First-principles data

* LiIr [#194]: r²SCAN magnetic moment per atom 0.0 μB per atom
* AgCu2PSe4 [#31]: r²SCAN magnetic moment per atom 0.0 μB per atom